- K2Ag2SeTe (P4mm), +2% biaxial strain in the (001) plane, other dimensions held: DFT-PBEsol elastic strain energy 3.183 meV per atom, average of the two in-plane principal stresses (tension taken as positive) 1.173 GPa
- rhombohedral MnHfO$_3$ (R3c): MACE-MPA-0 (machine-learned potential) (remark: not the ground state) Hill shear modulus 69.59 GPa, Young's modulus (Voigt–Reuss–Hill average) 183.8 GPa, elastic tensor component C$_{11}$ 294.6 GPa, elastic tensor component C$_{12}$ 146.7 GPa, elastic tensor component C$_{13}$ 121.4 GPa, elastic tensor component C$_{33}$ 204.3 GPa
- tetragonal Zr$_2$GaBiTe$_2$ (P$\bar{4}$m2): DFT-PBE (remark: doubtful) density of electronic states g(E) within roughly 0.2 eV on either side of the Fermi level 0.215 states/eV per atom
- 2H-Ag: SevenNet-0 (machine-learned potential) lowest Γ-point phonon frequency excluding acoustic modes (imaginary reported as negative) 59.09 cm⁻¹